Cd₂ZnSeTe₂ (space group Cmc2₁, no. 36), (100) facet, 19.8 Å slab by PET-OMAD-S (machine-learned potential) -> surface energy 0.25 J/m2
TaPt₈ (space group I4/mmm, no. 139), (001) facet, 3.9 Å slab by HISS (remark: doubtful: it includes the strain energy of another functional's geometry) -> surface energy 2.30 J/m2
BaMn₂Bi₂ (space group I4/mmm, no. 139), (101) facet, 8.6 Å slab by DFT (r2SCAN) (remark: not the ground state; doubtful) -> surface energy 0.53 J/m2
Ba₂Au (space group Fd-3m, no. 227), (110) facet, 11.6 Å slab by DFT-PBEsol -> surface energy 0.46 J/m2
CaHg₂ (space group P6/mmm, no. 191), (11-20) facet, 4.9 Å slab by DFT-PBEsol -> surface energy 0.75 J/m2
Fe₄Pt₅ (space group I4/mmm, no. 139), (110) facet, 5.7 Å slab by DFT (r2SCAN) -> surface energy 2.33 J/m2
Al₂Ge₂O₇ (space group P2₁/c, no. 14), (010) facet, 9.6 Å slab by DFT (LDA) (remark: doubtful: it includes the strain energy of another functional's geometry) -> surface energy 1.26 J/m2
Pb3SnSe4 (space group P4/mmm), (110) surface, 15.1 Å film by DFT (r2SCAN) (remark: doubtful) -> surface energy 0.16 J/m2
In₂GaSb₃ (space group Imm2, no. 44), (010) facet, 13.5 Å slab by PET-OMat-S (machine-learned potential) -> surface energy 0.36 J/m2
Y₂Nb₂C₃ (space group C2/m, no. 12), (110) facet, 9.7 Å slab by HISS+SOC (remark: doubtful: it includes the strain energy of another functional's geometry) -> surface energy 2.14 J/m2
Hf6NiSe2 (space group P-62m), (10-10) surface, 12.7 Å film by DFT-PBEsol -> surface energy 1.43 J/m2
CaSnTeO₆ (space group P312, no. 149), (11-20) facet, 7.9 Å slab by MACE-MPA-0+D3(BJ) (machine-learned potential) -> surface energy 1.51 J/m2
MgHf₂C (space group R-3m, no. 166), (11-20) facet, 8.1 Å slab by DFT (r2SCAN) -> surface energy 2.19 J/m2
FeCoPd₂ (space group I4/mmm, no. 139), (100) facet, 7.5 Å slab by DFT-PBEsol -> surface energy 2.18 J/m2
HgZn4SeTe4 (space group Cm), (010) surface, 8.6 Å film by r2SCAN+rVV10 -> surface energy 0.38 J/m2
Ni₂Ge₃O₈ (space group C2/m, no. 12), (100) facet, 4.7 Å slab by DFT (LDA) (remark: doubtful: it includes the strain energy of another functional's geometry) -> surface energy 0.69 J/m2
MgO2 (space group Pa-3), (110) surface, 3.4 Å film by hybrid DFT (HSE06) -> surface energy 1.39 J/m2
ScNiAl₂ (space group Cmcm, no. 63), (001) facet, 10.0 Å slab by DFT (r2SCAN) -> surface energy 2.08 J/m2
NbSiSb (space group P4/nmm), (100) surface, 5.4 Å film by DFT-PBEsol -> surface energy 1.92 J/m2
Nb₅IrRh₄ (space group P4/mmm, no. 123), (110) facet, 8.0 Å slab by r2SCAN+D3(BJ)-ATM (remark: doubtful: it includes the strain energy of another functional's geometry) -> surface energy 2.96 J/m2
Pd₃Te₂ (space group Ibam, no. 72), (010) facet, 5.5 Å slab by hybrid DFT (HSE06) (remark: doubtful: it includes the strain energy of another functional's geometry) -> surface energy 0.45 J/m2
AcHO₂ (space group P2₁, no. 4), (100) facet, 8.5 Å slab by HISS (remark: doubtful: it includes the strain energy of another functional's geometry) -> surface energy 0.52 J/m2
CaMgIn (space group Pnma, no. 62), (001) facet, 8.7 Å slab by MACE-MPA-0 (machine-learned potential) -> surface energy 0.70 J/m2
gallium tantalate (space group Pna2₁, no. 33), (100) facet, 8.4 Å slab by DFT-PBEsol -> surface energy 1.10 J/m2